## hexagonal MoVS4 in P-6m2, pressurized to 1.5 GPa
vdW-DF-cx results
theoretical bandgap energy: 0.00 eV

## RuW2NbO8 in Cmmm, +1.5% uniaxial strain along [001]
GGA-PBEsol results
lattice constant a: 6.828 Å
lattice constant b: 6.878 Å
unit cell dimension c: 5.665 Å
mass density: 8.610 g/cm³
⟨dNN⟩: 1.974 Å
shortest center-to-vertex distance in the O coordination polyhedron: 1.941 Å